According to rev-vdW-DF2//r²SCAN+rVV10, the reaction O(surface) + 2 HF(g) → 2 F(surface) + H2O(g) on fluorinated m-ZrO₂ (001) surface, bridging F density 7.5 nm⁻², following replacement of 5.6 O nm⁻² at 2 F per O (1.07 nm² supercell) (remark: not checked against measurements) has a mean reaction energy (from zero up to this coverage) of -1.32 eV and a mean reaction energy (from 3.7 per nm² up to this coverage) of -0.92 eV.
According to optB88-vdW//rev-vdW-DF2, the reaction Ru(cymene)(chd)* → Ru(cymene)* + chd* on Ru(10-15) precovered with 0.6 cymene per nm² (1.69 nm² cell, chd: 1,3-cyclohexadiene, cymene: p-cymene) (remark: the same calculation in rev-vdW-DF2 missed its lab check on clean surfaces' barriers; the barrier may be far too high, as the path may not begin at the reactant's lowest pose; the layer rearranges into a higher form than its reference, and a lower one may exist; close to its periodic image, so may depend on the cell's size; the search may have missed a lower arrangement of the layer) has an energy of the transition state relative to the gas-phase reactant of -4.06 eV and an energy of the transition state less that on the clean surface, both relative to the gas of 1.06 eV.
At the DFT (r2SCAN) level, an O atom (bonded to 1 In and 2 Ga; 3.53 Å from the defect) at an O vacancy holding one H (charge -1; as H on metal; the missing O was bonded to 2 In, 1 Ga and 1 Zn; nearest metals In at 2.1 Å, Zn at 2.1 Å, Ga at 2.3 Å, In at 2.9 Å and Ga at 3.4 Å) in amorphous indium gallium zinc oxide with an atomic ratio of In:Ga:Zn = 2:3:1 (remark: such values missed their lab check; a learned potential made the glass; it may ionize in a larger cell; metals trap two of the electrons, and in HSE06 such forms are almost never as stable as charge +1) shows a quadrupole coupling C_Q of ¹⁷O of 4.68 MHz and a field-gradient asymmetry η of 0.32.
At the rev-vdW-DF2 on r²SCAN+rVV10 geometries level, the reaction Hf-N + HCl → Hf-Cl + H-N of one molecule with one Hf-N bond in non-crystalline Hf₂Si₂O₅N₂ (attack on Hf bonded to 3 O and 2 N, at one 2.12 Å bond chosen for a low-energy TS, the leaving N linked to 1 Si and 2 Hf with angles of 99° and 135° to that bond) (remark: the same calculation in r2SCAN+rVV10 missed its lab check on reaction energies; a learned potential made the glass; the search is unsure in glasses with a metal; the attacked bond doesn't fully break) shows a reaction energy (from the free gas and the empty glass, negative if favourable) of 0.14 eV.
At the optB88-vdW//rev-vdW-DF2 level, AlCl₂_ads → AlCl_ads + Cl_ads on aluminum-terminated Ni₂Al₃(101̄1) (remark: the same calculation in rev-vdW-DF2 missed its lab check) shows an activation barrier from the adsorbed reactant of 0.20 eV.
According to harmonic transition-state theory on optB88-vdW//rev-vdW-DF2, the bond-breaking step that turns adsorbed CH₃NH₂ into adsorbed CH₃NH plus hydrogen adatom on Al/Ru-terminated RuAl(110) (remark: the same calculation in rev-vdW-DF2 missed its lab check on barriers) has a log10 of the forward rate constant in s⁻¹ (200 °C) of 2.6, a log10 of the forward rate constant in s⁻¹ (300 °C) of 4.4, a log10 of the forward rate constant in s⁻¹ (400 °C) of 5.6, a log10 of the backward rate constant in s⁻¹ (300 °C, per site at unit coverages) of 2.4 and a log10 of the reaction probability per collision from the gas (300 °C) of -2.0.
At the r²SCAN+rVV10//rev-vdW-DF2 level, SiCl₄* → SiCl₃* + Cl* on O-precovered, Si-terminated tetragonal WSi₂(112) (2.4 O/nm²) (supercell area of 1.24 nm²) (remark: the same calculation in rev-vdW-DF2 missed its lab check on clean surfaces' barriers; the layer has a lower arrangement that the search missed; counts from the reactant's rearranged layer; the top may be too high, as its layer is in a higher form than the reactant's; the clean surface's value is doubtful; it binds differently on the clean surface) shows an energy of the transition state less that on the clean surface, both relative to the gas of 0.43 eV.
At the r²SCAN+rVV10 level, Ru(EtCp)2/Cu(100) (clean surface) (molecularly adsorbed at 0.99 per nm²) (remark: partly dissociated, with a bond stretched by over 18%) shows a net Bader charge on the adsorbate of -0.42 e and a work function change on adsorption of -1.39 eV.
At the DFT (r2SCAN) level, gallium-site calcium paired with gallium-site silicon in monoclinic Ga₂O₃ (charge 0, at a 6-fold site of Ga and a 4-fold site of Ga, C1 symmetry, atom: the defect's Si, with 4 O as neighbours) shows an on-site force constant (stiffest axis, with all other atoms held) of 49.4 eV/Å², an on-site force constant (middle axis, with all other atoms held) of 42.4 eV/Å² and an on-site force constant (softest axis, with all other atoms held) of 36.2 eV/Å².
According to PBEsol (partly with r²SCAN force constants) + T-matrix and Boltzmann transport, carbon-site cadmium in 4H-SiC (4H structure, hexagonal C lattice site, charge-neutral, spin moment 2 μ_B per defect, 1×10²⁰ defects per cm³) (remark: the same calculation in r2SCAN missed its lab check; leaves out scattering by the defect's spin or reorientation; from a small supercell, whose images affect the defect strongly) has a mean phonon-defect scattering rate from the force-constant change alone (2 THz) of 0.88 ns⁻¹, a mean phonon-defect scattering rate from the force-constant change alone (3 THz) of 6.0 ns⁻¹, a mean phonon-defect scattering rate from the force-constant change alone (4 THz) of 77 ns⁻¹, a mean phonon-defect scattering rate from the force-constant change alone (6 THz) of 170 ns⁻¹, a mean phonon-defect scattering rate from the force-constant change alone (8 THz) of 180 ns⁻¹ and a mean phonon-defect scattering rate from the force-constant change alone (12 THz) of 160 ns⁻¹.
According to HSE06 on r²SCAN geometries, a Ga atom (bonded to 5 O at 1.82 to 2.18 Å) in amorphous indium gallium zinc oxide with an atomic ratio of In:Ga:Zn = 3:2:1 (defect-free, melt-quenched sample 7) (remark: such values missed their lab check; a learned potential made the glass) has a quadrupole coupling C_Q of ⁷¹Ga of -24.0 MHz.
According to DFT (r2SCAN), the nitrogen-vacancy–hydrogen complex near the interface of Si₃N₄-capped polar GaN (at a depth of 6.0 Å in GaN, measured from interface 2 between its N face (0001̄) and Si₃N₄) (remark: one site in one model; not checked against measurements) has a binding energy (positive if bound) relative to interstitial H 4.9 Å into the GaN (Fermi level at the CBM of GaN) of 1.52 eV.
At the LAK ΔSCF on r²SCAN geometries level, the metal atom (of those within 4 Å) whose 1s level changes most at an O vacancy (charge +2) in amorphous InGaZnO4 of low density (5.24 g/cm³) (remark: not checked against measurements; a learned potential made the glass; some sites include a lasting rearrangement of the glass) shows a scatter (1σ) of the core-level Ga 2p binding-energy shift (over 8 sites where that is Ga) of 0.71 eV.
According to r²SCAN molecular dynamics, the recoil ejection of HfF from the surface of fluorinated monoclinic HfO2(-111), with 18.3 F per nm² (kick along the outward normal to the group HfF as a whole with ligands that it shared with its neighbours, which has 3 Hf-O, 3 Hf-F and 1 F-Hf bonds to the surface and whose Hf lies 2.23 Å below the highest atom, 1.31 nm² cell at 0 K, one trajectory after a recoil of 22.28 eV, the departing fragment being the kicked atoms with any ligands that hung on them, less any that have broken away) has a magnetic moment within the departing fragment's atomic spheres (at 103.39 fs) of 0.00 μB, a magnetic moment within the departing fragment's atomic spheres (at 127.19 fs) of 0.00 μB, a magnetic moment within the departing fragment's atomic spheres (at 151.1 fs) of 0.00 μB, a magnetic moment within the departing fragment's atomic spheres (at 179.19 fs) of 0.00 μB, a magnetic moment within the departing fragment's atomic spheres (at 206.18 fs) of 0.00 μB and a magnetic moment within the departing fragment's atomic spheres (at 233.1 fs) of 0.00 μB.
According to PBEsol on r²SCAN geometries, Sn on W's site in amorphous W2C (mean over sites) (remark: not checked against measurements; a learned potential made the glass; only 1 site gave a value; sites were chosen for an easy hop of the host's atom) has a binding energy to a neighbouring W vacancy (positive if they attract) of -0.51 eV.
According to rev-vdW-DF2//r²SCAN+rVV10, the reaction OH(surface) + HBr(g) → Br(surface) + H2O(g) on GaN(101̄0) passivated by one OH on each outermost Ga and one H on each outermost N, after replacing 6.1 OH per nm² by Br (0.99 nm² supercell) (remark: not checked against measurements) has a mean reaction energy (from zero up to this coverage) of -0.38 eV and a mean reaction energy (from 4.1 per nm² up to this coverage) of -0.12 eV.
According to HSE06 at r²SCAN's lattice, magnesium-site boron paired with magnesium-site titanium in MgO [Fm3̄m] (charge -1, Cs symmetry, local vibrational mode: the only one, mainly a stretch of O-B) (remark: its lab check passed, but had no case like this) has a harmonic wavenumber of 1137 cm-1.
At the hybrid DFT (HSE06) level, aluminum-site technetium in wurtzite AlN (charge -2, spin 2, about Cs symmetry, nucleus: Al with 4 N at 1.87 to 1.90 Å, 5.09 Å from the atom with the most spin, mean of 2 alike) (remark: the isotropic part lacks core polarization) shows a principal ²⁷Al hyperfine value (smallest in size) of 3.56 MHz, a principal ²⁷Al hyperfine value (middle in size) of 3.66 MHz and a principal ²⁷Al hyperfine value (largest in size) of 4.63 MHz.
At the DD-PBE0 level, oxygen interstitial (O_i) in a-In-Ga-Zn-O with In:Ga:Zn = 3:1:1 (at a site where it rests at charge 0 as a peroxide ion, with O bonded to Zn at 2.00 Å, In at 2.19 Å, In at 2.21 Å, and O bonded to In at 2.33 Å, In at 2.42 Å, Zn at 2.50 Å, In at 2.55 Å, Fermi level at the conduction band minimum, against ½O2) (remark: a learned potential made the glass; not checked against measurements, and a related check on crystals missed; one site in one model; includes a lasting rearrangement of the glass) shows a formation energy (charge -2) of -1.10 eV.
According to r²SCAN on HSE06 geometries, aluminum-site yttrium paired with aluminum-site yttrium in α-Al₂O₃ (charge +1, spin 1/2, about C1 symmetry, nucleus: Al with 6 O at 1.82 to 2.01 Å, 2.01 Å from the atom with the most spin) has a quadrupole coupling eQVzz/h of ²⁷Al of 6.00 MHz and a net spin on the atom (in its Voronoi cell) of 0.001 electrons.
According to r²SCAN+rVV10, the reaction O-SiH2(NEt2)* + O3 → O-SiH(NEt2)(OOOH)* (oxidant's insertion; following O-H* + SiH2(NEt2)2 → O-SiH2(NEt2)* + HNEt2; the grafted Si is bonded to one O of the surface) on α-cristobalite SiO2(101) with 4.9 single silanols per nm² (1.63 nm² cell) has a zero-point correction to the activation barrier (from the adsorbed state) of -0.09 eV, a zero-point correction to the transition-state energy (relative to the separated reactants) of -0.04 eV, a zero-point correction to the adsorption energy before reaction of 0.05 eV and a zero-point correction to the reaction energy (from the separated reactants to the product) of 0.18 eV.
According to RPBE on rescaled r²SCAN geometries, an oxygen interstitial in ZrC [Fm3̄m] (lowest-energy site, O kicks out C and occupies its site, O coordinated by 6 Zr and 1 C, host C displaced off-lattice, O referenced to H₂O with H₂ as by-product) (remark: not checked against measurements) has a solution energy (without zero-point energy) of 1.64 eV and a solution energy (with zero-point energy from r2SCAN) of 1.41 eV.
At the DFT (PBEsol) level, the band of the O-C stretch of CH3 bonded to O (mixed with the Si-O stretch of O bonded to C and Si; 2 modes per cell) at the reacting site after the step Si-H* + SiPh(OMe)3 → Si-SiPh(OMe)2* + MeOH on hydrogen-terminated silicon (100)-(2×1) with one hydrogen atom at each end of every dimer (1.2 nm² surface cell) (remark: the product may have lower forms) shows a harmonic wavenumber (intensity-weighted mean) of 1085 cm-1.
According to ωB97M-V//ωB97X-D3(BJ), the gas-phase dissociative ionization e⁻ + ZrH(iPr)3 → Zr(iPr)3⁺ (rearranged) + H + 2 e⁻ (remark: not checked against measurements) has a thermochemical threshold energy at 0 K of 8.08 eV.
At the PBE0-D3(BJ)//ωB97X-D3(BJ) level, the entrance-channel complex of the gas-phase CoCl₂ + CH₄ → CoH(CH₃)Cl₂ oxidative addition (spin multiplicity 4) (remark: not checked against measurements) shows an enthalpy at 298 K relative to the separated reactants of -10.7 kJ/mol.
At the DD-RSH-CAM level, selenium-site antimony in α-GeSe [Pnma] shows a distance from the Sb atom to its nearest neighbour, Ge (charge +1) of 2.71 Å and a displacement of the Sb atom from the lattice site (charge +1) of 0.46 Å.
At the detailed balance with unit sticking on optB88-vdW//rev-vdW-DF2 level, Al(dmap)I2 adsorbed on Al-terminated NiAl(100) (dmap: 1-dimethylamino-2-propoxide) (remark: the same calculation in rev-vdW-DF2 missed its lab check on binding energies; some starts fell apart, so it may be short-lived) shows a log10 of the desorption rate constant in s⁻¹ (200 °C) of -13.3, a log10 of the desorption rate constant in s⁻¹ (300 °C) of -7.7 and a log10 of the desorption rate constant in s⁻¹ (400 °C) of -3.8.
According to ωB97X-D3(BJ), the protolysis of Sc(N(CH₃)₂)3 by N₂H₄ in the gas phase, giving Sc(N(CH₃)₂)2(NH₂NH) and HN(CH₃)₂ has a Sc-N distance (reacting bond in the first reactant) of 2.00 Å, a Sc-N Mayer bond order (reacting bond in the first reactant) of 0.88, a Hirshfeld charge on the Sc in the first reactant of 0.68 e, a H-N distance (reacting bond in the second reactant) of 1.02 Å and a H-N Mayer bond order (reacting bond in the second reactant) of 0.99.
According to HISS, the Si dangling bond backed by N_2O, with added S, in the interface region of Si₄O₅N₂ on a Si(001) substrate (4.1 Å into the a-Si₄O₅N₂ from interface 1) (remark: one site in one model; shallow levels aren't counted; a lower structure may be missing; the passivant also bonds to other atoms; its rebonding leaves an atom further out short of a bond) has a stable charge with the Fermi level at the VBM of Si of 1 e and a stable charge with the Fermi level at the CBM of Si of -1 e.
At the rev-vdW-DF2//r²SCAN+rVV10 level, the reaction H* + H* → H2(g) (recombinative desorption) at two bonded surface atoms (B-H and N-H) on otherwise unpassivated GaN(101̄0) surface (1.32 nm² supercell) (remark: r2SCAN+rVV10 missed its lab check on barriers) shows an activation barrier of 1.98 eV and a reverse barrier (from the adsorbed products) of 1.39 eV.
According to PBE0-D3(BJ)/SMD//B3LYP-D4, the reaction of H₃O⁺(aq) with the SiGe model cluster Ge(SiH₃)₂(OH)-SiH₃ that hydrolyzes the Ge–Si bond (reactants plus 3 explicit H2O, etchant conc. 1 M, direct non-adduct route) (remark: this method missed its lab check; probably too high, as the hydronium must stay beside the bond) has a Gibbs energy of the reactant complex relative to the separated reactants (25 °C) of 16.4 kJ/mol, a Gibbs energy of the transition state relative to the separated reactants (Ge-O forms, Ge-Si breaks and H transfer, 25 °C) of 176.8 kJ/mol and a Gibbs energy of the product complex relative to the separated reactants (25 °C) of 23.9 kJ/mol.
At the B3LYP-D4/C-PCM level, the reaction intermediate of Si-N bond cleavage by HF in water for SiF₃-N(SiH₃)₂, a molecular cluster model of silicon nitride (no further explicit waters, etchant at 1 mol/L, associative path; at this point: adduct) shows a Si-N distance (bond to the leaving group) of 1.979 Å.